[DFT (r2SCAN)] Ag10 Ba1 Zn2 (#69): R(450 nm) = 75 %, R(550 nm) = 78 %, R(633 nm) = 81 %, R(650 nm) = 82 %
[DFT (r2SCAN)] NiIr3 (R-3m): R(450 nm) = 71 %, R(550 nm) = 74 %, R(633 nm) = 76 %, R(650 nm) = 76 %
[DFT (r2SCAN)] Ag1 Al2 Ga1 Sc4 (#166): R(450 nm) = 50 %, R(550 nm) = 52 %, R(633 nm) = 54 %, R(650 nm) = 54 %
[DFT (r2SCAN)] Ga1 Mg14 Si1 (#38): R(450 nm) = 87 %, R(550 nm) = 86 %, R(633 nm) = 86 %, R(650 nm) = 86 %
[DFT (r2SCAN)] V3PN (Cmcm): R(450 nm) = 54 %, R(550 nm) = 62 %, R(633 nm) = 64 %, R(650 nm) = 64 %
[DFT (r2SCAN)] La2 Si2 Y1 (#127): R(450 nm) = 42 %, R(550 nm) = 51 %, R(633 nm) = 49 %, R(650 nm) = 49 %
[DFT (r2SCAN)] Mg5 Ni1 (#51): R(450 nm) = 81 %, R(550 nm) = 77 %, R(633 nm) = 74 %, R(650 nm) = 73 %
[DFT (r2SCAN)] Ni2 Sc3 Y1 (#12): R(450 nm) = 47 %, R(550 nm) = 48 %, R(633 nm) = 50 %, R(650 nm) = 51 %
[DFT (r2SCAN)] Au1 Hf1 Zn1 Zr1 (#38): R(450 nm) = 42 %, R(550 nm) = 46 %, R(633 nm) = 53 %, R(650 nm) = 54 %
[DFT (r2SCAN)] Au4 Ba3 Si4 (#12): R(450 nm) = 35 %, R(550 nm) = 48 %, R(633 nm) = 56 %, R(650 nm) = 57 %
[DFT (r2SCAN)] In1 Si2 Sr2 (#65): R(450 nm) = 44 %, R(550 nm) = 36 %, R(633 nm) = 45 %, R(650 nm) = 47 %
[DFT (r2SCAN)] B4 La1 Ru4 (#86): R(450 nm) = 51 %, R(550 nm) = 50 %, R(633 nm) = 52 %, R(650 nm) = 52 %
[DFT (r2SCAN)] B1 S4 Se3 Y8 (#166): R(450 nm) = 16 %, R(550 nm) = 32 %, R(633 nm) = 45 %, R(650 nm) = 47 %
[DFT (r2SCAN)] Al2 O1 Ti6 (#225): R(450 nm) = 57 %, R(550 nm) = 50 %, R(633 nm) = 47 %, R(650 nm) = 49 %
[DFT (r2SCAN)] Mg1 Zn1 Zr4 (#123): R(450 nm) = 58 %, R(550 nm) = 56 %, R(633 nm) = 60 %, R(650 nm) = 60 %
[DFT (r2SCAN)] Hg1 Sr4 Tl3 (#139): R(450 nm) = 61 %, R(550 nm) = 54 %, R(633 nm) = 73 %, R(650 nm) = 74 %